Crystal & Symmetry & System & Functional & Remark & Result \\
\hline
CoFe$_{4}$Ni$_{3}$ & C2 & - & PET-OMat-S (machine-learned potential) & without LO-TO splitting & ω$_{max}$(Γ) 288 1/cm \\
TaSn$_{3}$Se$_{6}$Te$_{2}$ & P$\bar{6}$m2 & - & OFR2 & - & DOS within ~0.4 eV of E$_{F}$ 0.500 states/eV per atom \\
TiTaO$_{4}$ & I$\bar{4}$m2 & -0.8% equibiaxial strain in (001) & LAK & - & magnetic moment per atom 0.14 μB per atom \\
Ni$_{3}$Ag$_{6}$Sn$_{2}$Bi & P3m1 & - & DFT-HSE06 & - & formation enthalpy 0.07 eV/atom \\
TiNb$_{2}$Ru$_{4}$Al & R$\bar{3}$m & - & DFT-HSE06 & - & stiffness matrix element C33 427.7 GPa; stiffness matrix element C44 145.1 GPa; Hill-averaged Poisson ratio 0.272; aggregate compressional wave velocity V$_{P}$ 6.859 km/s; isotropic aggregate V$_{S}$ 3.840 km/s; θ$_{D}$^el 520.5 K \\
hexagonal Cd2WNbN4 (cadmium tungsten niobium nitride) & P-6m2, No. 187 & - & DFT-r2SCAN & - & spectral reflectance at 589 nm 33.91 %; 589 nm refractive index 3.409; imaginary refractive index (589 nm) 1.092; 193 nm refractive index 2.697; imaginary refractive index (193 nm) 2.350 \\
Co$_{3}$RuNi$_{4}$Si$_{4}$ & P$\bar{1}$ & - & DFT-r2SCAN & - & formation enthalpy -0.41 eV/atom \\
In2BiAs & P-4m2 & on the lattice of In2BiSb & DFT-PBEsol & - & Hill shear modulus 16.86 GPa; isotropic Young's modulus in the Voigt–Reuss–Hill (VRH) scheme 41.65 GPa; stiffness matrix element C11 50.88 GPa; stiffness matrix element C12 9.67 GPa; stiffness matrix element C13 18.00 GPa; stiffness matrix element C33 42.53 GPa \\